Computed values

crystal, space group, system, method, remark, result
(100) ScCoNiGe₂ surface, No. 119, film thickness 3.8 Å, HSEsol, doubtful, net moment 0.40 μB/atom
BaPt₂As₂, No. 139, -, DFT-HSE06, -, calculated band gap 0.00 eV
ZrTi4VN6, P1, "neutral N vacancy (next to 3 Ti, 2 V and 1 Zr), 36-atom cell", DFT-HSE06, -, density of states within about 0.4 eV of the Fermi level 0.319 states/eV per atom
ZnGa₂Se₄, No. 8, -, r²SCAN+D3(BJ), -, density of states within about 0.4 eV of the Fermi level 0.109 states/eV per atom